Computed values

Hf–O bond cleavage by HCl in the hafnium silicate cluster model HfF3-OSi(OH)3 in aqueous solution, 3 further explicit waters, etchant at 1 mol/L, its parts already together, a path on which the metal first binds the new group / ωB97M-V/SMD//B3LYP-D4 (remark: this method missed its lab check; the metal has fewer neighbors than in many solids, so may react far more easily than its film; the metal may hold too few waters; ωB97M-V's barriers on metals are below measured ones; forms with a further bridge, which can be much lower, were left out) / gas-phase electronic part of the Gibbs energy barrier at 25 °C 81.3 kJ/mol / continuum solvation part of the Gibbs energy barrier at 25 °C -49.2 kJ/mol / zero-point part of the Gibbs energy barrier at 25 °C 2.3 kJ/mol / thermal enthalpy part of the Gibbs energy barrier at 25 °C -3.2 kJ/mol / entropic (-TΔS) part of the Gibbs energy barrier at 25 °C 7.8 kJ/mol
niobium(III) nitride (space group P-6m2, no. 187), titanium atom occupying a niobium lattice site / r²SCAN / Bader charge of Ti 1.59 e / magnetic moment of Ti 0 μB / relaxation volume -2.5 Å³ / shortest Ti-N distance 2.22 Å / shortest Ti-Nb distance 2.85 Å
the reaction Rh(EtCp)(cod)* + O* → Rh(cyclo[CH2CH2CHCHCH2CHCHCH])(EtCp)* + OH* on Rh(111) precovered with 7.6 O per nm², 1.57 nm² cell, cod: 1,5-cyclooctadiene / RPBE//rev-vdW-DF2 (remark: the layer has a lower arrangement that the search missed; the layer rearranges into a higher form than its reference, and a lower one may exist; the search may have missed a lower arrangement of the layer; it binds differently on the clean surface; the clean surface's cell may differ in width) / energy of the transition state less that on the clean surface, both relative to the gas -0.25 eV
Pca2_1 Hf0.5Zr0.5O2:(Gd,Ge) with 6.25% Gd and 3.12% Ge on the cation sublattice and 1.56% charge-compensating V_O on the O sublattice, stress-free, one quasi-random Zr15Hf14Gd2GeO63 cell, single domain, axis 1 the long one and 3 along the polarization as counted from fluorite / LDA (remark: not checked against measurements) / elastic constant C44 73 GPa / elastic constant C55 70 GPa / elastic constant C66 114 GPa